Calculated properties

Crystal & System & Functional & Remark & Vineyard attempt frequency across [001] [THz] & Imaginary frequency of the transition state across [001] (absolute value) [THz] \\
\hline
the Lu vacancy on Lu-terminated CrB-type LuSi(010) & ideal cut, lowest-energy termination & r²SCAN & not checked against measurements; uses lower magnetic states in which it wasn't relaxed; this ideal face wouldn't be stable in equilibrium & 16 & 1.5 \\